First-principles data

A C atom (in C3H6O2; bonded to 2 O and C, and to C of the surface) of reacted EtCOOH (turned into C4H9O2 (with CH3 from the slab, on Si)) on amorphous SiO2 with 4.1 Si-CH3 groups/nm² (adsorbed at an areal density of 0.69/nm²) was studied in r2SCAN on r2SCAN+rVV10 geometries (remark: one small patch, and a learned potential made the glass; other products may be lower), where its C Bader charge (ground state) equals 1.01 e, its Q_Bader of C (final state, incl. core-hole charge) equals -0.05 e and its number of electrons gained by the adsorbate on core-hole formation from Bader analysis, which overestimates the charge transfer equals 0.62.
Within PBE0-D3(BJ)//ωB97X-D3(BJ), gas-phase negative ion formation via e⁻ + CBrI2 → CI2 + Br⁻ (remark: not checked against measurements) is found to have a 0 K thermochemical threshold energy of -0.61 eV.
the gas-phase abstraction Mo((CH3)3CN)2(N(CH3)2)2 + H → Mo(CH3C(CH2)(CH3)N)((CH3)3CN)(N(CH3)2)2 + H2 was studied in PBE0-D3(BJ)//ωB97X-D3(BJ) (remark: the same calculation in ωB97M-V missed its lab check on transition metals' reaction enthalpies; a species has a lower, rearranged form), where its ΔHr(T = 298 K) equals -0.6 kJ mol⁻¹.
Within scalar-relativistic Hartree-Fock, an isolated pair of neutral O and W atoms (lowest electronic state found, relative to the separate atoms) (remark: not checked against measurements; lacks spin-orbit coupling, which matters here) is found to have a V(r = 0.8 Å) of 148.8 eV, a V(r = 0.9 Å) of 84.51 eV, a V(r = 1 Å) of 48.01 eV, a V(r = 1.1 Å) of 26.30 eV, a V(r = 1.2 Å) of 13.28 eV and a V(r = 1.3 Å) of 5.512 eV.
A C atom (in CO; bonded to O, and to 3 Mo of the surface) of reacted CO2 (split into O (on Mo) and CO (on Mo)) on uncovered (110) face of molybdenum (adsorbed at an areal density of 0.89/nm²) was studied in RPBE ΔSCF on r2SCAN+rVV10 geometries (remark: other products may be lower), where its EB(C 1s) (EF = 0, calibrated to one experimental line) equals 284.71 eV.
Within binary-encounter-Bethe (BEB) theory on Hartree-Fock orbitals with an ωB97M-V threshold, gaseous OH (name: hydroxyl radical) (remark: not checked against measurements) is found to have a position of the maximum in the electron ionisation cross-section of 102 eV.
Within ωB97M-V/SMD//B3LYP-D4 with 12 explicit outer waters, the formation of [Zn(C3H6NO2)(H2O)4]⁺ from [Zn(H2O)6]²⁺ and C3H6NO2⁻ with release of 2 H2O in aqueous solution (ligand, in any protonation state: L-alaninate) (remark: this method missed its lab check; the method's mean absolute error on like measurements is 1.8 log units) is found to have a log10 of the complex formation constant at 25 °C of 7.8 and a ΔG° of reaction at 25 °C of -44.5 kJ mol⁻¹.
Within HSE06-D3(BJ)//r2SCAN+rVV10, the reaction O-H* + Ru(dmbd)(CO)3 → O-Ru(CO)3(dmbd·H)* (Ru(dmbd)(CO)3 = tricarbonyl(2,3-dimethylbutadiene)ruthenium) on hydroxylated m-ZrO2(-111) with 4.5 × 10¹⁴ bridging OH/cm² (cell footprint 1.33 nm²) (remark: r2SCAN+rVV10 missed its lab check on barriers; a higher saddle may lie on the way; a lower path may exist) is found to have an ETS − EIS, with the adsorbed state as initial state (IS) of 1.58 eV and an ETS − E(separated reactants) of 0.46 eV.
Within PBEsol ΔSCF on r2SCAN+rVV10 geometries, an In atom (bonded to O and 2 C) of gaseous isopropoxodimethylindium (InMe2(OiPr)) (isolated molecular species) (remark: its lab check passed, but lacked some of these elements) is found to have an In 3d5/2 binding energy shift relative to In bonded to 3 C in gas-phase trimethylindium of 0.18 eV.
Within LC-ωPBE-D3(BJ)/SMD//B3LYP-D4, the Si–O bond-breaking step in the wet etching of SiO2 (modeled by the SiF3-OSi(OH)3 cluster) by aqueous HO2⁻ with retention of the etchant's O–O bond (associative attack at 1 molar etchant, with 3 more water molecules included explicitly) (remark: this method missed its lab check; the change with temperature is unreliable) is found to have a log10(k_Eyring/s⁻¹) per bond at 80 °C with 1 mol/L etchant of 4.3.
Within optB88-vdW//rev-vdW-DF2, splitting of chemisorbed CH3C(CH3)NH into adsorbed CH3C(CH3)N and a hydrogen adatom on Si-terminated TaSi2(10-12) (remark: not checked against measurements) is found to have a reaction energy E_rxn, non-interacting separate adsorbates of -0.29 eV.
Within scalar-relativistic r2SCAN, the Mg + Zn system (two neutral atoms in free space) (lowest-lying electronic state obtained) is found to have a HOMO eigenvalue at an interatomic distance of 0.2 Å of -4.23 eV, a HOMO eigenvalue at an interatomic distance of 0.25 Å of -3.29 eV, a HOMO eigenvalue at an interatomic distance of 0.3 Å of -3.23 eV, a HOMO eigenvalue at an interatomic distance of 0.35 Å of -3.43 eV, a HOMO eigenvalue at an interatomic distance of 0.4 Å of -4.15 eV and a HOMO eigenvalue at an interatomic distance of 0.45 Å of -5.47 eV.
The reaction Si-C + NH3 → Si-NH2 + H-C of one molecule with one Si-C bond in amorphous SiOCN with 11 at.% H (Si40O40N18C10H14 model) (one representative site, d(Si–C) = 1.84 Å, attacked Si bound to 1 O + 3 C, leaving C to 2 H + 2 Si, ∠Si–C–X = 105°, 109°, 114°) was studied in r2SCAN on r2SCAN+rVV10 geometries (remark: barely checked against measurements; the glass is a bond-switching model; probably about 0.2 eV too low, to judge by coupled cluster on molecules), where its transition-state energy relative to the gas-phase molecule and pristine glass equals 2.81 eV.
Within TASK on r2SCAN geometries, Si-site-doped SiGe (F-43m) with 7.3×10²⁰ Pb atoms per cm³ (3.12% of that sublattice) (atomically ordered alloy, neutral dopants on a regular lattice, r2SCAN cell of the dopant-free crystal, SOC off) (remark: not checked against measurements) is found to have a ratio of doped to pristine conduction band velocity where EF would lie with one electron per dopant, corrected for the array's zone folding of 1, an unfolded conduction-band spectral weight at the Fermi level expected for one electron per dopant of 90 %, a projection of the conduction band onto Pb atoms at the Fermi energy for one electron per dopant atom of 2.3 % and a percentage contribution of the replaced atom to the undoped conduction band, at the level it would fill to if each dopant gave one electron of 1.5 %.
Within PBE0-D3(BJ), the gas-phase reaction Ti(C5Me5)(OMe)3 + HF → Ti(C5Me5)F(OMe)2 + MeOH (remark: not checked against measurements; the reactants first form a complex; the barrier from the reactants' complex may be much higher) is found to have an apparent enthalpy barrier of the single step at 298 K, relative to infinitely separated reactants of -26.0 kJ mol⁻¹ and a ΔS^‡ of the elementary step at 298 K and 1 bar, vs. separated reactants of -169 J/(mol K).
A tungsten interstitial defect in rutile TiO2 (P42/mnm) was studied in r2SCAN meta-GGA (remark: the spin is unsure; a lower state may be missing), where its number of unpaired electrons in the +2 charge state equals 0.0, its number of unpaired electrons in the +1 charge state equals 1 and its number of unpaired electrons in the 0 charge state equals 0.0.